Calculated properties

PBEsol gives L12-ordered NiPd₃ a density of states within about 0.4 eV of the Fermi level of 1.542 states/eV per atom, a spin polarisation near the Fermi level of -39.19 %, a shear modulus (Hill average) of 68.92 GPa, a Young's modulus (Hill average) of 185.9 GPa, a highest zone-centre vibration of the computed cell of 240.8 cm⁻¹ and a largest spin moment on one atom of 0.765 μB. rVV10 predicts that WMoTe₄ (space group #59) has an energy of formation of -0.08 eV per atom.